DFT results

We ran HSE06 on Sn3PbF4Br4 (space group Cm) (remark: doubtful: it includes the strain energy of another functional's geometry) and found that its energy relative to the composition-weighted average of SnFBr and PbFBr in their P21/m forms is 1.510 meV atom⁻¹.